Calculated properties

When Br2 Cd3 Cl6 Zn1 [P3m1] is calculated with PBE+D3(BJ), the second-order elastic constant C33 is 20.54 GPa, the second-order elastic constant C44 is 5.18 GPa and the maximum phonon frequency at Γ (simulation cell) is 238.1 cm-1.
When InAlO3 [R3c] is calculated with DFT (PBEsol), the second-order elastic constant C33 is 255.4 GPa and the second-order elastic constant C44 is 93.89 GPa.
We ran DFT (r2SCAN) on O4 Pb1 Sn2 [P4₂/mbc] and found that its second-order elastic constant C33 is 128.5 GPa, its second-order elastic constant C44 is 22.36 GPa, its maximum phonon frequency at Γ (simulation cell) is 548.2 cm-1, its ΔE_mix vs. P42/mbc Pb₃O₄ and P42/mbc Sn₃O₄ is 248.8 meV/atom and its Poisson's ratio (Hill) is 0.353.
We ran DFT (PBEsol) on Al1 Ga3 N2 P2 [P3m1] and found that its second-order elastic constant C33 is 255.9 GPa, its second-order elastic constant C44 is 49.90 GPa and its maximum phonon frequency at Γ (simulation cell) is 666.4 cm-1.
When Ga3PAsSb [P3m1] is calculated with DFT (PBEsol), the second-order elastic constant C33 is 136.9 GPa and the second-order elastic constant C44 is 34.91 GPa.
When In1 N3 Sc1 Y1 [P3m1] is calculated with DFT (PBE), the second-order elastic constant C33 is 325.8 GPa and the second-order elastic constant C44 is 78.45 GPa.
We ran DFT (PBEsol) on Ag1 As2 Ni1 Sr1 [I4̄m2] and found that its second-order elastic constant C33 is 106.6 GPa and its second-order elastic constant C44 is 32.67 GPa.
We ran DFT (PBE) on Ga1 N2 Sc1 [P3m1] and found that its second-order elastic constant C33 is 196.5 GPa, its second-order elastic constant C44 is 53.29 GPa, its Poisson's ratio (Hill) is 0.323, its v_L (polycrystal) is 7.075 km s⁻¹, its polycrystalline shear wave velocity is 3.620 km s⁻¹ and its θ_D from the mean sound velocity is 511.1 K.
When I1 P1 Zr1 [P3m1] is calculated with r²SCAN+rVV10, the second-order elastic constant C33 is 37.70 GPa, the second-order elastic constant C44 is 10.40 GPa and the Poisson's ratio (Hill) is 0.224.
We ran DFT (PBEsol) on Bi1 Ga2 O6 Sc1 [R3] and found that its second-order elastic constant C33 is 204.0 GPa, its second-order elastic constant C44 is 59.34 GPa, its maximum phonon frequency at Γ (simulation cell) is 648.6 cm-1, its Poisson's ratio (Hill) is 0.313, its v_L (polycrystal) is 5.798 km s⁻¹ and its polycrystalline shear wave velocity is 3.024 km s⁻¹.
When C1 Mo1 N2 Nb2 [P6̄m2] is calculated with DFT (PBE), the second-order elastic constant C33 is 711.0 GPa, the second-order elastic constant C44 is 185.1 GPa, the Poisson's ratio (Hill) is 0.243, the v_L (polycrystal) is 8.303 km s⁻¹, the polycrystalline shear wave velocity is 4.838 km s⁻¹ and the θ_D from the mean sound velocity is 721.9 K.
When Ge1 Mo1 Si1 [I4mm] is calculated with DFT (PBEsol), the second-order elastic constant C33 is 425.2 GPa and the second-order elastic constant C44 is 175.8 GPa.
We ran DFT (PBEsol) on Al1 C2 V1 [P6₃mc] and found that its second-order elastic constant C33 is 179.6 GPa and its second-order elastic constant C44 is 65.65 GPa.
We ran DFT (PBE) on PtCuAl4 [P4/mmm] and found that its second-order elastic constant C33 is 159.5 GPa, its second-order elastic constant C44 is 45.31 GPa, its Poisson's ratio (Hill) is 0.327, its v_L (polycrystal) is 5.247 km s⁻¹, its polycrystalline shear wave velocity is 2.663 km s⁻¹ and its θ_D from the mean sound velocity is 346.0 K.
We ran DFT (PBE) on Ba1 Ca1 Ga4 P4 [P3̄m1] and found that its second-order elastic constant C33 is 118.1 GPa and its second-order elastic constant C44 is 42.52 GPa.
We ran PBEsol+D3(BJ) on NaBiF4 [R-3m] and found that its second-order elastic constant C33 is 55.77 GPa and its second-order elastic constant C44 is 24.32 GPa.
When Cs2 H1 I1 [P4/mbm] is calculated with BLYP, the second-order elastic constant C33 is 27.05 GPa, the second-order elastic constant C44 is 2.89 GPa and the maximum phonon frequency at Γ (simulation cell) is 597.3 cm-1.
We ran DFT (PBEsol) on La2Ni8AlGa [P-6m2] and found that its second-order elastic constant C33 is 276.7 GPa, its second-order elastic constant C44 is 63.84 GPa, its maximum phonon frequency at Γ (simulation cell) is 366.9 cm-1, its ΔE_mix vs. P6̄m2 LaNi₄Al and P6̄m2 LaNi₄Ga is 0.052 meV/atom, its Poisson's ratio (Hill) is 0.310 and its v_L (polycrystal) is 5.243 km s⁻¹.
When C3 In3 Sc1 [P6̄m2] is calculated with DFT (PBEsol), the second-order elastic constant C33 is 119.2 GPa, the second-order elastic constant C44 is 14.66 GPa, the Poisson's ratio (Hill) is 0.385, the v_L (polycrystal) is 4.643 km s⁻¹, the polycrystalline shear wave velocity is 2.006 km s⁻¹ and the θ_D from the mean sound velocity is 259.9 K.
We ran DFT (PBEsol) on Al1 C1 Mo1 Ti1 [P3̄m1] and found that its second-order elastic constant C33 is 311.1 GPa and its second-order elastic constant C44 is 142.8 GPa.
When Mo1 N2 Ta1 [P3̄m1] is calculated with DFT (PBE), the second-order elastic constant C33 is 767.0 GPa and the second-order elastic constant C44 is 259.8 GPa.
When Mo1 S4 Zr1 [P6̄m2] is calculated with PBE+D3(BJ), the second-order elastic constant C33 is 57.36 GPa, the second-order elastic constant C44 is 8.39 GPa and the Poisson's ratio (Hill) is 0.302.
We ran DFT (PBE) on Li2 Nb1 O6 Ta1 [R3̄] and found that its second-order elastic constant C33 is 275.6 GPa, its second-order elastic constant C44 is 110.9 GPa, its Poisson's ratio (Hill) is 0.220, its v_L (polycrystal) is 6.841 km s⁻¹, its polycrystalline shear wave velocity is 4.097 km s⁻¹ and its θ_D from the mean sound velocity is 609.5 K.
We ran DFT (PBEsol) on Bi3 Ga2 In1 [P3m1] and found that its second-order elastic constant C33 is 72.47 GPa and its second-order elastic constant C44 is 15.91 GPa.